DFT results

r2SCAN predicts that an interstitial In atom (In_i) in Ge-I (lowest-energy structure on the migration pathway) (remark: a rival form or path lies close; this method missed its lab check) has a minimum principal component of the elastic dipole tensor, charge state +1, Fermi level at the valence band maximum (positive for expansion) of 11.7 eV, an elastic dipole tensor, middle principal component, q = +1, EF at VBM, positive if the defect expands the lattice of 11.7 eV and a highest principal component of the elastic dipole tensor, P_max (charge state +1, Fermi level at the valence band maximum, positive for expansion of the host) of 18.0 eV. DD-r²SCAN predicts that a vacancy of O in monoclinic HfO2 in P21/c (in its lowest form at each charge) (remark: not checked against measurements) has a lowest eigenvalue of the elastic dipole tensor in charge state 0 (positive for lattice expansion) of -2.6 eV, a second-largest principal component of the elastic dipole tensor for charge state 0 (positive if the defect expands the lattice) of -1.5 eV and a largest principal value of the elastic dipole tensor in charge state 0 (positive for lattice expansion) of -1.0 eV. r2SCAN predicts that a C–O defect pair (CN–ON) in wurtzite AlN in P63mc, no. 186 (most stable geometry for each charge state) (remark: not checked against measurements) has a minimum principal component of the elastic dipole tensor, charge state +1, Fermi level at the valence band maximum (positive for expansion) of 1.6 eV, an elastic dipole tensor, middle principal component, q = +1, EF at VBM, positive if the defect expands the lattice of 3.1 eV and a highest principal component of the elastic dipole tensor, P_max (charge state +1, Fermi level at the valence band maximum, positive for expansion of the host) of 7.0 eV. HSE06 gives an Al–Cu defect pair (Al_Si–Cu_i) in diamond cubic Si in Fd-3m, no. 227 (most stable geometry for each charge state) a lowest eigenvalue of the elastic dipole tensor in charge state 0 (positive for lattice expansion) of 5.5 eV, a second-largest principal component of the elastic dipole tensor for charge state 0 (positive if the defect expands the lattice) of 5.5 eV and a largest principal value of the elastic dipole tensor in charge state 0 (positive for lattice expansion) of 7.9 eV. DD-r²SCAN gives a vacant Zr site (VZr) in monoclinic ZrO2 (most stable geometry for each charge state) (remark: not checked against measurements) a minimum principal component of the elastic dipole tensor, charge state -4, Fermi level at the valence band maximum (positive for expansion) of 2.5 eV, an elastic dipole tensor, middle principal component, q = -4, EF at VBM, positive if the defect expands the lattice of 9.0 eV and a highest principal component of the elastic dipole tensor, P_max (charge state -4, Fermi level at the valence band maximum, positive for expansion of the host) of 22.6 eV. HSE06 gives interstitial H in HfSiO4 in I41/amd (in the lowest form on its migration path) (remark: not checked against measurements) a minimum principal component of the elastic dipole tensor, charge state -1, Fermi level at the valence band maximum (positive for expansion) of -2.8 eV, an elastic dipole tensor, middle principal component, q = -1, EF at VBM, positive if the defect expands the lattice of 4.5 eV and a highest principal component of the elastic dipole tensor, P_max (charge state -1, Fermi level at the valence band maximum, positive for expansion of the host) of 13.6 eV. PBEsol predicts that an interstitial Li atom (Li_i) in 4H-SiC (lowest-energy structure on the migration pathway) (remark: a rival form or path lies close; not checked against measurements) has a minimum principal component of the elastic dipole tensor, charge state +1, Fermi level at the valence band maximum (positive for expansion) of 3.6 eV, an elastic dipole tensor, middle principal component, q = +1, EF at VBM, positive if the defect expands the lattice of 8.4 eV and a highest principal component of the elastic dipole tensor, P_max (charge state +1, Fermi level at the valence band maximum, positive for expansion of the host) of 8.4 eV. HSE06 predicts that a B–vacancy defect pair (BGa–VN) in alpha-GaN (most stable geometry for each charge state) (remark: not checked against measurements) has a minimum principal component of the elastic dipole tensor, charge state +1, Fermi level at the valence band maximum (positive for expansion) of -20.4 eV, an elastic dipole tensor, middle principal component, q = +1, EF at VBM, positive if the defect expands the lattice of -20.4 eV and a highest principal component of the elastic dipole tensor, P_max (charge state +1, Fermi level at the valence band maximum, positive for expansion of the host) of -3.0 eV. HSE06 predicts that a substitutional Ca impurity at the Ga site (CaGa) in β-Ga2O3 in C2/m, no. 12 (most stable geometry for each charge state) (remark: the supercell may bias an open shell's anisotropy; not checked against measurements) has a minimum principal component of the elastic dipole tensor, charge state +1, Fermi level at the valence band maximum (positive for expansion) of 8.4 eV, an elastic dipole tensor, middle principal component, q = +1, EF at VBM, positive if the defect expands the lattice of 17.4 eV and a highest principal component of the elastic dipole tensor, P_max (charge state +1, Fermi level at the valence band maximum, positive for expansion of the host) of 19.5 eV. r2SCAN predicts that a substitutional Cl atom (ClC) in diamond (C) (most stable geometry for each charge state) (remark: the spin is unsure) has a lowest eigenvalue of the elastic dipole tensor in charge state 0 (positive for lattice expansion) of 29.3 eV, a second-largest principal component of the elastic dipole tensor for charge state 0 (positive if the defect expands the lattice) of 30.0 eV and a largest principal value of the elastic dipole tensor in charge state 0 (positive for lattice expansion) of 43.5 eV. DD-r²SCAN predicts that a substitutional Cd impurity at the Al site (CdAl) in alpha-Al2O3 in R-3c, no. 167 (most stable geometry for each charge state) (remark: not checked against measurements) has a minimum principal component of the elastic dipole tensor, charge state -1, Fermi level at the valence band maximum (positive for expansion) of 11.1 eV, an elastic dipole tensor, middle principal component, q = -1, EF at VBM, positive if the defect expands the lattice of 26.4 eV and a highest principal component of the elastic dipole tensor, P_max (charge state -1, Fermi level at the valence band maximum, positive for expansion of the host) of 26.4 eV. HSE06 gives a W–H defect pair (W_Hf–H_i) in monoclinic HfZrO4 in Pc, no. 7 (ordered phase of the alloy, minimum-energy defect configuration at each q) (remark: the supercell may bias an open shell's anisotropy; not checked against measurements) a lowest eigenvalue of the elastic dipole tensor in charge state 0 (positive for lattice expansion) of -4.9 eV, a second-largest principal component of the elastic dipole tensor for charge state 0 (positive if the defect expands the lattice) of -2.7 eV and a largest principal value of the elastic dipole tensor in charge state 0 (positive for lattice expansion) of -0.6 eV.